isolated Rh⁰–Cs⁰ atom pair, lowest electronic state found, relative to the separated-atom limit by scalar-relativistic ωB97M-V (remark: not checked against measurements) → interaction energy at a separation of 1.4 Å 42.18 eV, interaction energy at a separation of 1.5 Å 25.78 eV, interaction energy at a separation of 1.6 Å 15.20 eV, interaction energy at a separation of 1.8 Å 4.012 eV, interaction energy at a separation of 2 Å -0.298 eV, interaction energy at a separation of 2.2 Å -1.598 eV
ZrO2 in the polar orthorhombic (Pca2₁) phase with anion-site N (6.25%) and compensating vacancies on 3.12% of the O sites, Zr32O58N4 cell relaxed to zero stress, spatially uniform P reversal passing through the tetragonal configuration by r2SCAN+rVV10 (remark: not checked against measurements; the polar phase is strongly distorted; a more distorted form of the stress-free polar phase is lower; the reversed state isn't stable) → barrier height to the tetragonal (t) phase 11.1 meV per formula unit
H segregated to the coincidence interface between Ru(0001) and O-terminated alpha-quartz SiO2(0001), 1 solute per 0.82 nm², 13:4 surface unit cell match, twist angle 13.9°, SiO2 strain -0.9% and -0.9% by DFT (PBEsol) (remark: not checked against measurements; an idealized interface, with no sites tried inside the SiO2) → solute binding energy at the most stable site relative to an interstitial site in bulk Ru, negative if bound -0.68 eV
gaseous BH⁻, doublet, anion of: boron monohydride by ωB97X-D3(BJ) (remark: more diffuse functions might bind the anion more) → E_ZPE 0.134 eV, ω_harm 2155 1/cm
the reaction SiClF3* → SiF3* + Cl* on Si-terminated CoSi2(111) by RPBE//rev-vdW-DF2 → E_TS − E(gas-phase reactant) 1.42 eV
[As(C2H4NO2)(OH)2] in water, seesaw, singlet, ligand bound by 1 amine N and 1 carboxyl O; ligand, in any protonation state: glycinate by ωB97M-V/SMD//B3LYP-D4 with no outer waters → HOMO eigenvalue -9.626 eV, LUMO eigenvalue (state may have diffuse character) 1.080 eV, continuum solvation free energy ΔG_solv -160.6 kJ mol⁻¹, dipole moment 11.43 D
the reaction CCCHO* → CCCO* + H* on Cu(111) by RPBE//rev-vdW-DF2 (remark: not checked against measurements) → Δ_rE for separately adsorbed species -0.09 eV
breaking of the In–O bond in the In2O3 model compound In(OH)2(H2O)-OIn(OH)2(H2O) by the HO2⁻ ion (its O–O bond remaining unbroken) under aqueous conditions, 3 additional explicit water molecules, 1 M etchant, pathway in which the metal first binds the incoming group by r2SCAN-D4/SMD//B3LYP-D4 (remark: this method missed its lab check; the change with temperature is unreliable; the metal has fewer neighbors than in many solids, so may react far more easily than its film; the metal may hold too few waters; ωB97M-V's barriers on metals are below measured ones; forms with a further bridge, which can be much lower, were left out) → log10 of the per-bond transition state theory rate in s⁻¹ at 80 °C in 1 M etchant 6.7
gas-phase reaction Te(nPr)2 → Te(nPr) + nPr by r2SCAN-D4//PBE0-D3(BJ) → bond strength as the dissociation enthalpy at T = 298 K 195.7 kJ mol⁻¹
ligand-exchange intermediate for CuI(g) + BH3(g) → CuH(g) + BH2I(g), singlet, not on the pathway, new bonds present alongside those to be cleaved by ωB97X-D3(BJ) → B-I bond distance (bond that forms during the reaction) 2.50 Å, MBO(B–I) for the bond formed during the reaction 0.59
hydroxylated (101) face of α-cristobalite (SiO2) bearing 4.9 Q³ silanols per nm², etch step (*O)GeF3 + HF(g) → *OH + GeF4(g) (HF breaking the last Ge-O back bond; once the site has reacted with 2 HF; Ge in place of the reacting Si atom; the site also has a dative bond to *OH), in-plane cell area of 1.63 nm² by r2SCAN+rVV10 (remark: not checked against measurements; the reference surface relaxed to a lower form) → adsorption energy E_ads before reaction (negative = exothermic) -0.55 eV, reaction energy from separated reactants to separated products 0.34 eV, energy of the separated products relative to the separated reactants for the best site found 0.29 eV
AlN(0001) with 3/4 ML NH2 and 1/4 ML NH3 on the top-layer Al atoms, reaction N-H* + Hf(NO3)4 → N-Hf(NO3)3* + HNO3, supercell area of 1.00 nm² by r2SCAN+rVV10 (remark: the polar slab has an unscreened field) → lower bound on ν_imag of the transition state 380 1/cm, ZPE contribution to the energy of the transition state measured from the separated reactants -0.01 eV